Calculated properties

the aqueous cleavage of the Si-Ge bond of Si(GeH3)3-GeH3 (a cluster model of SiGe) by HF2⁻ (3 further explicit waters, etchant at 1 mol/L, associative path) was studied in ωB97M-V/SMD//B3LYP-D4 (remark: this method missed its lab check), where its electronic energy of the reactant complex relative to the separated reactants equals -25.5 kJ/mol, its electronic energy of the first transition state relative to the separated reactants (Si-F forms and 2 H transfers) equals 11.5 kJ/mol, its electronic energy of the first intermediate relative to the separated reactants (adduct) equals 8.9 kJ/mol, its electronic energy of the second transition state relative to the separated reactants (Si-Ge breaks) equals 44.0 kJ/mol, its electronic energy of the second intermediate relative to the separated reactants (with the bond broken and a new group on the center) equals 38.0 kJ/mol and its electronic energy of the third transition state relative to the separated reactants (H transfer) equals 46.3 kJ/mol.
Within ωB97M-V/SMD//B3LYP-D4, Si-N bond breaking by F⁻(aq) in SiCN modeled as a Si(CH$_2$SiH$_3$)(OH)$_2$-NHSiH$_3$ cluster (associative pathway, 3 additional explicit waters, etchant concentration 1 mol/L) (remark: this method missed its lab check) is found to have an electronic energy of the reactant complex relative to the separated reactants of -59.8 kJ/mol, an electronic energy of the first transition state relative to the separated reactants (Si-F forms) of -32.7 kJ/mol, an electronic energy of the first intermediate relative to the separated reactants (adduct) of -45.2 kJ/mol, an electronic energy of the second transition state relative to the separated reactants (H transfer) of 0.6 kJ/mol, an electronic energy of the second intermediate relative to the separated reactants (adduct) of -14.6 kJ/mol and an electronic energy of the third transition state relative to the separated reactants (Si-N breaks and H transfer) of -9.3 kJ/mol.
Within ωB97M-V/SMD//B3LYP-D4, the aqueous reaction of water with the SiO$_2$ model cluster Si(OH)$_3$-OSiH$_3$ that breaks the Si–O bond (associative pathway in pure water, 3 extra explicit H2O) (remark: this method missed its lab check) is found to have an electronic energy of the reactant complex relative to the separated reactants of -39.4 kJ/mol, an electronic energy of the first transition state relative to the separated reactants (Si-O forms) of -7.2 kJ/mol, an electronic energy of the first intermediate relative to the separated reactants (adduct) of -10.3 kJ/mol, an electronic energy of the second transition state relative to the separated reactants (2 H transfers) of 20.3 kJ/mol, an electronic energy of the second intermediate relative to the separated reactants (adduct) of 15.5 kJ/mol and an electronic energy of the third transition state relative to the separated reactants (H transfer) of 20.6 kJ/mol.
the aqueous oxidation of the Si-Si bond of SiH2(OH)-SiH2F (a cluster model of silicon) by peracetic acid (3 further explicit waters, etchant at 1 mol/L, multistep oxidation) was studied in ωB97M-V/SMD//B3LYP-D4 (remark: this method missed its lab check), where its electronic energy of the reactant complex relative to the separated reactants equals -49.4 kJ/mol, its electronic energy of the first transition state relative to the separated reactants (Si-O forms and H transfer) equals -27.2 kJ/mol, its electronic energy of the intermediate relative to the separated reactants (with the bond whole) equals -33.1 kJ/mol, its electronic energy of the second transition state relative to the separated reactants (Si-O forms, Si-Si breaks and O-O breaks) equals -1.4 kJ/mol and its electronic energy of the product complex relative to the separated reactants equals -629.4 kJ/mol.
Within ωB97M-V/SMD//B3LYP-D4, the Si–Si bond-breaking reaction in H2O solution between HF and an edge Si(OH)$_2$-Si unit of the H-saturated Si10 cage representing a silicon (100) facet (associative pathway, 3 additional explicit waters, etchant concentration 1 mol/L) (remark: this method missed its lab check) is found to have an electronic energy of the reactant complex relative to the separated reactants of -40.6 kJ/mol, an electronic energy of the first transition state relative to the separated reactants (Si-F forms and 2 H transfers) of -12.3 kJ/mol, an electronic energy of the first intermediate relative to the separated reactants (adduct) of -19.9 kJ/mol, an electronic energy of the second intermediate relative to the separated reactants (with the bond broken and a new group on the center) of -16.1 kJ/mol, an electronic energy of the third transition state relative to the separated reactants (2 H transfers) of -2.0 kJ/mol and an electronic energy of the product complex relative to the separated reactants of -144.0 kJ/mol.
Within ωB97M-V/SMD//B3LYP-D4, the cleavage of the Ga–N bond by HCl in water for the Ga(OH)$_2$(H$_2$O)-NH$_2$ cluster model of GaN (via initial addition of the incoming ligand to the metal, 1 M etchant as a preformed complex, 3 added explicit waters) (remark: this method missed its lab check; includes the metal's uptake of water; the metal may hold too few waters) is found to have an electronic energy of the reactant complex relative to the separated reactants of -81.5 kJ/mol, an electronic energy of the first transition state relative to the separated reactants (Ga-Cl forms) of -77.3 kJ/mol, an electronic energy of the intermediate relative to the separated reactants (with the bond whole and a new group other than water on the metal) of -98.5 kJ/mol, an electronic energy of the second transition state relative to the separated reactants (Ga-N breaks) of -49.9 kJ/mol and an electronic energy of the product complex relative to the separated reactants of -100.8 kJ/mol.
the cleavage of the Zr–O bond by H$_3$PO$_4$ in water for the Zr(OH)$_3$-OZr(OH)$_3$ cluster model of ZrO$_2$ (3 additional explicit water molecules, 1 M etchant, pathway in which the metal first binds the incoming group) was studied in ωB97M-V/SMD//B3LYP-D4 (remark: this method missed its lab check; includes the metal's uptake of water; the metal may hold too few waters; forms with a further bridge, which can be much lower, were left out), where its electronic energy of the reactant complex relative to the separated reactants equals -169.9 kJ/mol, its electronic energy of the first transition state relative to the separated reactants (Zr-O forms) equals -158.8 kJ/mol, its electronic energy of the first intermediate relative to the separated reactants (with the bond whole and a new group other than water on the metal) equals -209.2 kJ/mol, its electronic energy of the second transition state relative to the separated reactants (Zr-O forms) equals -166.4 kJ/mol, its electronic energy of the second intermediate relative to the separated reactants (with the bond whole and a new group other than water on the metal) equals -205.3 kJ/mol and its electronic energy of the third transition state relative to the separated reactants (2 H transfers) equals -157.6 kJ/mol.
Within ωB97M-V/SMD//B3LYP-D4, hydrolytic cleavage of the aluminum–arsenic bond of the AlAs model compound AlCl₂(H₂O)-AsH₂ by H₃O⁺ in aqueous acid (hydrolysis in 1 M etchant with 3 extra explicit solvent waters) (remark: this method missed its lab check; includes the metal's uptake of water; the metal may hold too few waters) is found to have an electronic energy of the reactant complex relative to the separated reactants of -51.0 kJ/mol, an electronic energy of the first transition state relative to the separated reactants (H transfer) of -12.4 kJ/mol, an electronic energy of the intermediate relative to the separated reactants (with the bond whole and no new group other than water on the metal) of -131.4 kJ/mol, an electronic energy of the second transition state relative to the separated reactants (Al-As breaks) of -126.3 kJ/mol and an electronic energy of the product complex relative to the separated reactants of -139.3 kJ/mol.